DFT results

- SrRuSi (strontium ruthenium silicide) (space group P4/nmm, #129): r2SCAN+rVV10 bulk modulus 34 GPa
- Sc3InO6 (space group Pcca): r2SCAN bulk modulus 179 GPa
- Zr-Ni compound Zr3Ni (space group Cmcm, #63): r2SCAN bulk modulus 107 GPa
- KAg23Ni7InF48 (space group P1, #1): r2SCAN+U bulk modulus 68 GPa
- Ir2Al2Si (iridium aluminum silicide) (space group P-3m1, #164): r2SCAN bulk modulus 209 GPa
- CuCo2O4H (space group P321, #150): r2SCAN+U bulk modulus 188 GPa
- SrCu2GeSe4 (space group Ama2, #40): r2SCAN bulk modulus 47 GPa
- Zr-Cu-Ag compound ZrCu4Ag (space group F-43m, #216): r2SCAN bulk modulus 152 GPa
- La4ZrN5 (space group C2/m): r2SCAN bulk modulus 130 GPa
- Cs7AuSn8I8O48 (space group C2, #5): r2SCAN bulk modulus 52 GPa
- Cd2(C4H3O2N2)2(C2O4)·2H2O (space group P21/c, #14): r2SCAN+rVV10 bulk modulus 30 GPa
- Mn23B2C4 (space group Imm2, #44): r2SCAN bulk modulus 111 GPa
- Fe4Ni18AlB6 (iron nickel aluminum boride) (space group Imm2, #44): r2SCAN bulk modulus 226 GPa
- CsScIr5Ge2 (cesium scandium iridium germanide) (space group P4/mmm, #123): r2SCAN bulk modulus 76 GPa
- Pt-Cd compound Pt5Cd3 (space group I4/mmm, #139): r2SCAN bulk modulus 186 GPa
- NaAg3Th2O6 (sodium silver thorium oxide) (space group C2/m, #12): r2SCAN bulk modulus 72 GPa
- Hf3Cu3Sn3Sb (hafnium copper tin antimonide) (space group R3c, #161): r2SCAN+rVV10 bulk modulus 121 GPa
- Si2ON2 (space group Pbcn): r2SCAN bulk modulus 131 GPa
- cubic copper ferrite (space group Fd-3m, #227): r2SCAN bulk modulus 166 GPa
- Mg2Zn7InSbTeO16 (space group C2221, #20): r2SCAN bulk modulus 155 GPa
- Ti2Nb2Al4Si2C9 (space group P-3m1, #164): r2SCAN bulk modulus 223 GPa
- Mg-Ni-Al compound Mg2Ni2Al (space group I4/mmm, #139): r2SCAN bulk modulus 83 GPa
- CsHf2OTe2 (space group P4/mmm, #123): r2SCAN+rVV10 bulk modulus 51 GPa
- Li-Cu compound LiCu3 (space group P63/mmc, #194): r2SCAN bulk modulus 107 GPa
- RbSc15O4 (rubidium scandium oxide) (space group P63/mmc, #194): r2SCAN bulk modulus 74 GPa
- LaSnAsO (space group P-3m1, #164): r2SCAN+rVV10 bulk modulus 67 GPa
- Y6Hf12Ga4N9 (space group P-1): r2SCAN bulk modulus 154 GPa
- W4Mo (space group I4/mmm): r2SCAN bulk modulus 312 GPa
- NiCuH (nickel copper hydride) (space group P4/mmm, #123): r2SCAN bulk modulus 189 GPa
- LiTl3Ag2Mg2Hg2S10 (space group C222, #21): r2SCAN bulk modulus 51 GPa
- Ca8Ni15SiO24(O2)8 (space group Cm, #8): r2SCAN+U bulk modulus 87 GPa
- Bi3Sb (bismuth antimonide) (space group R-3m, #166): r2SCAN+D4 bulk modulus 32 GPa